DFT results

We ran r²SCAN+rVV10 on the etch step (*O)3Si(OH) + H2O(g) → (*O)2Si(OH)2 + *OH (H2O breaking the Si-O back bond) on amorphous SiO2 with 4.1 OH per nm² (at a site where one Si atom starts bonded to O at 1.60, O at 1.63, O at 1.64, O at 1.64 Å, 1.45 nm² cell) (remark: one patch of a glass that a learned potential made; one site of one small amorphous model; the surface is metastable, as it has a lower form) and found that its Si-O distance at the transition state (a bond that the reaction forms) is 1.81 Å, its O-H distance at the transition state (a bond that the reaction forms) is 1.33 Å, its O-H distance at the transition state (a bond that the reaction breaks) is 1.11 Å, its Si-O distance at the transition state (a bond that the reaction breaks) is 2.08 Å and its lower bound on the transition state's imaginary frequency is 608 cm-1.